First-principles data

r2SCANh run on monoclinic ordered CdAs₀.₂₅P₁.₇₅ in P2 (remark: doubtful: it includes the strain energy of another functional's geometry) finished: ΔE_mix vs. I4122 CdAs₂ and I4122 CdP₂ = 6.801 meV atom⁻¹